Y4Pt3Cu (Pm)
functional: r2SCAN meta-GGA
nearest neighbours (Pt–Cu): 2.71 Å
nearest neighbours (Y–Pt): 2.85 Å
nearest neighbours (Y–Cu): 2.93 Å

orthorhombic strontium zinc hafnium selenide Sr2ZnHfSe5 (#36)
functional: r²SCAN+rVV10 shifted to the HSE06 gap
computed onset above band gap: 0.47 eV
onset of direct absorption at 10 per μm: 3.18 eV
direct absorption at 589 nm: 1.5 per μm
efficiency of an ideal solar cell 0.5 μm thick by direct absorption: 19.8 %